Within RPBE on r2SCAN geometries, Y migration by the vacancy mechanism in RhAl [Pm-3m] (on Rh's site, paired with a vacancy of Rh) (remark: the same calculation in r2SCAN missed its lab check; may not be converged with the cell's size; an upper bound) is found to have a Q at fixed vacancy concentration of 2.99 eV.
Vacancy-mediated migration of palladium in cubic ruthenium monosilicide (RuSi) [Pm-3m] (on Ru's site, paired with a vacancy of Ru) was studied in PBEsol on r2SCAN geometries (remark: the same calculation in r2SCAN missed its lab check; may not be converged with the cell's size; an upper bound), where its Q at fixed vacancy concentration equals 3.53 eV.
Na migration by the vacancy mechanism in Mo3Al [Pm-3n] (on Mo's site, paired with a vacancy of Mo) was studied in optB86b-vdW on r2SCAN geometries (remark: the same calculation in r2SCAN missed its lab check; an upper bound), where its Q at fixed vacancy concentration equals 2.40 eV.
Within DFT (r2SCAN), vacancy-mediated migration of titanium in tetragonal niobium trialuminide (NbAl3) [I4/mmm] (on Al's site, paired with a vacancy of Al) (remark: this method missed its lab check; an upper bound) is found to have a Q at fixed vacancy concentration of 1.21 eV.
Within optB86b-vdW on r2SCAN geometries, vacancy-mediated migration of beryllium in hexagonal tantalum diboride (TaB2) [P6/mmm] (on Ta's site, paired with a vacancy of Ta) (remark: the same calculation in r2SCAN missed its lab check) is found to have a Q at fixed vacancy concentration of 4.73 eV.
Vacancy-mediated migration of rhenium in cubic niobium monocarbide (NbC) [Fm-3m] (on Nb's site, paired with a vacancy of Nb) was studied in optB86b-vdW on r2SCAN geometries (remark: the same calculation in r2SCAN missed its lab check), where its Q at fixed vacancy concentration equals 4.30 eV.
Within optB86b-vdW on r2SCAN geometries, Zn migration by the vacancy mechanism in ZrSi2 [Cmcm] (on Si's site, paired with a vacancy of Si, axes c < a < b) (remark: the same calculation in r2SCAN missed its lab check) is found to have a Q at fixed vacancy concentration of 1.39 eV.
Within PBEsol on r2SCAN geometries, vacancy-mediated migration of nickel in cubic RuTi [Pm-3m] (on Ti's site, paired with a vacancy of Ti) (remark: the same calculation in r2SCAN missed its lab check; an upper bound) is found to have a Q at fixed vacancy concentration of 2.91 eV.
Ag migration by the vacancy mechanism in Ni2Al3 [P-3m1] (on Ni's site, paired with a vacancy of Ni) was studied in RPBE on r2SCAN geometries (remark: the same calculation in r2SCAN missed its lab check; the whole cell distorts, so it may depend on the cell's size; an upper bound), where its Q at fixed vacancy concentration equals 2.40 eV.
Vacancy-mediated migration of cadmium in trigonal tantalum hemicarbide (Ta2C) [P-3m1] (on Ta's site, paired with a vacancy of Ta) was studied in DFT (r2SCAN) (remark: this method missed its lab check), where its Q at fixed vacancy concentration equals 2.91 eV.
Sn migration by the vacancy mechanism in TiB2 [P6/mmm] (on Ti's site, paired with a vacancy of Ti) was studied in optB86b-vdW on r2SCAN geometries (remark: the same calculation in r2SCAN missed its lab check; may not be converged with the cell's size; an upper bound), where its Q at fixed vacancy concentration equals 5.09 eV.
Vacancy-mediated migration of hafnium in orthorhombic dinickel silicide (Ni2Si) [Pnma] (on Ni's site, paired with a vacancy of Ni, axes b < a < c) was studied in DFT (r2SCAN) (remark: this method missed its lab check), where its Q at fixed vacancy concentration equals 1.53 eV.
Vacancy-mediated migration of potassium in hexagonal Ti2AlC [P63/mmc] (on Al's site, paired with a vacancy of Al) was studied in PBEsol on r2SCAN geometries (remark: the same calculation in r2SCAN missed its lab check; a structure wasn't relaxed in its final electronic state), where its Q at fixed vacancy concentration equals 0.51 eV.
Within RPBE on r2SCAN geometries, Pd migration by the vacancy mechanism in IrSi [Pnma] (on Ir's site, paired with a vacancy of Ir, axes b < a < c) (remark: the same calculation in r2SCAN missed its lab check; an upper bound) is found to have a Q at fixed vacancy concentration of 2.75 eV.
Within optB86b-vdW on r2SCAN geometries, vacancy-mediated migration of cadmium in cubic titanium nitride (TiN) [Fm-3m] (on Ti's site, paired with a vacancy of Ti) (remark: the same calculation in r2SCAN missed its lab check) is found to have a Q at fixed vacancy concentration of 3.52 eV.
Vacancy-mediated migration of titanium in hexagonal vanadium nitride (VN) [P-6m2] (on V's site, paired with a vacancy of V) was studied in PBEsol on r2SCAN geometries (remark: the same calculation in r2SCAN missed its lab check), where its Q at fixed vacancy concentration equals 2.37 eV.
Within PBEsol on r2SCAN geometries, vacancy-mediated migration of silver in hexagonal zirconium diboride (ZrB2) [P6/mmm] (on Zr's site, paired with a vacancy of Zr) (remark: the same calculation in r2SCAN missed its lab check; may not be converged with the cell's size) is found to have a Q at fixed vacancy concentration of 4.76 eV.
Within RPBE on r2SCAN geometries, vacancy-mediated migration of niobium in tetragonal dititanium nitride (Ti2N) [P42/mnm] (on Ti's site, paired with a vacancy of Ti) (remark: the same calculation in r2SCAN missed its lab check) is found to have a Q at fixed vacancy concentration of 2.57 eV.
Within PBEsol on r2SCAN geometries, vacancy-mediated migration of copper in cubic trinickel silicide (Ni3Si) [Pm-3m] (on Ni's site, paired with a vacancy of Ni) (remark: the same calculation in r2SCAN missed its lab check; an upper bound) is found to have a Q at fixed vacancy concentration of 1.03 eV.